## GaAs (F4̄3m, #216), hydrostatic tensile loading
RPBE results
stress under hydrostatic tension at 0.8% mean linear strain: 1.24 GPa
stress under hydrostatic tension at 2% mean linear strain: 2.84 GPa
stress under hydrostatic tension at 4% mean linear strain: 4.90 GPa
stress under hydrostatic tension at 6% mean linear strain: 6.33 GPa
stress under hydrostatic tension at 8% mean linear strain: 7.29 GPa
stress under hydrostatic tension at 10% mean linear strain: 7.86 GPa

## SiC (P6₃mc, #186), 4H structure, equitriaxial tensile stress
PBEsol results
stress under hydrostatic tension at 0.8% mean linear strain: 5.05 GPa
stress under hydrostatic tension at 2% mean linear strain: 11.7 GPa
stress under hydrostatic tension at 4% mean linear strain: 20.7 GPa
stress under hydrostatic tension at 6% mean linear strain: 27.3 GPa
stress under hydrostatic tension at 8% mean linear strain: 32.2 GPa
stress under hydrostatic tension at 10% mean linear strain: 35.5 GPa

## LiTaO₃ (R3c, #161), LiNbO3-type structure, in hydrostatic tension
RPBE results
stress under hydrostatic tension at 0.8% mean linear strain: 2.33 GPa
stress under hydrostatic tension at 2% mean linear strain: 4.89 GPa
stress under hydrostatic tension at 4% mean linear strain: 6.59 GPa
stress under hydrostatic tension at 5% mean linear strain: 6.63 GPa
stress under hydrostatic tension at 6% mean linear strain: 6.50 GPa
stress under hydrostatic tension at 8% mean linear strain: 7.87 GPa

## Ga₂O₃ (C2/m, #12), β-gallia-type structure, axes b < c < a, β = 104°, in hydrostatic tension
r2SCAN results
remark: past the first instability in r2SCAN
stress under hydrostatic tension at 4% mean linear strain: 16.7 GPa
stress under hydrostatic tension at 4.5% mean linear strain: 17.9 GPa
stress under hydrostatic tension at 4.8% mean linear strain: 18.4 GPa

## HfO₂ (P2₁/c, #14), monoclinic baddeleyite, a < b < c, β = 100°, under negative hydrostatic pressure
PBEsol results
remark: past the peak, where the crystal may have given way
stress under hydrostatic tension at 3.2% mean linear strain: 13.6 GPa

## SiO₂ (P3₁21, #152), α-quartz phase, under hydrostatic tensile stress
PBEsol results
stress under hydrostatic tension at 16% mean linear strain: 28.2 GPa
stress under hydrostatic tension at 17.3% mean linear strain: 28.8 GPa
stress under hydrostatic tension at 18% mean linear strain: 28.7 GPa
stress under hydrostatic tension at 18.5% mean linear strain: 28.3 GPa
stress under hydrostatic tension at 19% mean linear strain: 26.5 GPa
stress under hydrostatic tension at 19.5% mean linear strain: 25.2 GPa

## Rh (Fm3̄m, #225), hydrostatic tensile loading
r2SCAN results
remark: run without spin, though a magnetic state lies lower at the highest stress; past the first instability in r2SCAN
stress under hydrostatic tension at 10% mean linear strain: 37.7 GPa
stress under hydrostatic tension at 12% mean linear strain: 38.7 GPa
stress under hydrostatic tension at 14% mean linear strain: 38.7 GPa
stress under hydrostatic tension at 16% mean linear strain: 37.9 GPa
stress under hydrostatic tension at 18% mean linear strain: 36.7 GPa

## NiAl (Pm3̄m, #221), hydrostatic tensile loading
r2SCAN results
remark: past the first instability in r2SCAN
stress under hydrostatic tension at 10% mean linear strain: 27.1 GPa
stress under hydrostatic tension at 12% mean linear strain: 28.6 GPa
stress under hydrostatic tension at 14% mean linear strain: 29.3 GPa
stress under hydrostatic tension at 16% mean linear strain: 29.4 GPa
stress under hydrostatic tension at 18% mean linear strain: 29.0 GPa
stress under hydrostatic tension at 20% mean linear strain: 28.4 GPa

## Ta (Im3̄m, #229), hydrostatic tensile loading
RPBE results
remark: past the first instability in r2SCAN
stress under hydrostatic tension at 20% mean linear strain: 33.8 GPa
stress under hydrostatic tension at 22% mean linear strain: 33.0 GPa

## Mo (Im3̄m, #229), hydrostatic tensile loading
RPBE results
remark: past the first instability in r2SCAN
stress under hydrostatic tension at 18% mean linear strain: 40.0 GPa
stress under hydrostatic tension at 20% mean linear strain: 39.0 GPa

## Si3N4 (P63/m), β-Si3N4-type structure, in hydrostatic tension
PBEsol results
stress under hydrostatic tension at 12% mean linear strain: 41.1 GPa
stress under hydrostatic tension at 13% mean linear strain: 41.4 GPa
stress under hydrostatic tension at 13.5% mean linear strain: 41.3 GPa

## TiN (Fm-3m), in hydrostatic tension
RPBE results
remark: past the first instability in r2SCAN
stress under hydrostatic tension at 6% mean linear strain: 31.4 GPa
stress under hydrostatic tension at 8% mean linear strain: 36.7 GPa
stress under hydrostatic tension at 10% mean linear strain: 40.3 GPa
stress under hydrostatic tension at 12% mean linear strain: 42.5 GPa
stress under hydrostatic tension at 14% mean linear strain: 43.7 GPa
stress under hydrostatic tension at 16% mean linear strain: 44.1 GPa

## LiNbO₃ (R3c, #161), LiNbO3-type structure, in hydrostatic tension
RPBE results
stress under hydrostatic tension at 0.8% mean linear strain: 1.92 GPa
stress under hydrostatic tension at 2% mean linear strain: 4.10 GPa
stress under hydrostatic tension at 3% mean linear strain: 5.17 GPa
stress under hydrostatic tension at 4% mean linear strain: 5.56 GPa

## InP (F4̄3m, #216), hydrostatic tensile loading
r2SCAN results
stress under hydrostatic tension at 0.8% mean linear strain: 1.55 GPa
stress under hydrostatic tension at 2% mean linear strain: 3.54 GPa
stress under hydrostatic tension at 4% mean linear strain: 6.11 GPa
stress under hydrostatic tension at 6% mean linear strain: 7.92 GPa
stress under hydrostatic tension at 8% mean linear strain: 9.14 GPa
stress under hydrostatic tension at 10% mean linear strain: 9.90 GPa

## Ir (Fm-3m), in hydrostatic tension
PBEsol results
remark: past the first instability in r2SCAN
stress under hydrostatic tension at 8% mean linear strain: 49.2 GPa
stress under hydrostatic tension at 10% mean linear strain: 52.7 GPa
stress under hydrostatic tension at 12% mean linear strain: 54.2 GPa
stress under hydrostatic tension at 14% mean linear strain: 54.3 GPa
stress under hydrostatic tension at 16% mean linear strain: 53.3 GPa
stress under hydrostatic tension at 18% mean linear strain: 51.6 GPa

## Al (Fm3̄m, #225), hydrostatic tensile loading
PBEsol results
stress under hydrostatic tension at 0.8% mean linear strain: 1.86 GPa
stress under hydrostatic tension at 2% mean linear strain: 4.26 GPa
stress under hydrostatic tension at 4% mean linear strain: 7.37 GPa
stress under hydrostatic tension at 6% mean linear strain: 9.55 GPa
stress under hydrostatic tension at 8% mean linear strain: 11.0 GPa
stress under hydrostatic tension at 10% mean linear strain: 11.9 GPa